Calculations on Nb₃Al₂ [P4/mbm, tetragonal] with r²SCAN yield a lattice parameter along the a axis of 6.999 Å, a unit cell dimension c of 3.493 Å, a calculated density of 6.457 g cm⁻³, a mean nearest-neighbour distance of 2.603 Å and a shortest interatomic distance of 2.488 Å.

With r²SCAN, we obtain for a S-for-I substitution in cubic LiI (1 in every 27 substituted) a lattice parameter along the a axis of 5.970 Å, a ⟨d⟩ from the doped site to its 6 NNs of 2.415 Å and a relative change in volume per atom of -1.317 %.

Calculations on an Al-for-Zn substitution in MgCdZn₂O₄ [Pmm2, orthorhombic] (1 in every 8 substituted) with r²SCAN yield a lattice parameter along the a axis of 3.281 Å, a b lattice parameter of 6.660 Å, a unit cell dimension c of 4.656 Å, a ⟨d⟩ from the doped site to its 4 NNs of 1.794 Å and a relative change in volume per atom of -0.385 %.

Calculations on C substituting for N in Ca2IrInN [P4/mmm] (1 in 6) with r²SCAN yield a lattice parameter along the a axis of 5.120 Å, a unit cell dimension c of 3.812 Å, a ⟨d⟩ from the doped site to its 2 NNs of 1.877 Å and a relative change in volume per atom of 0.394 %.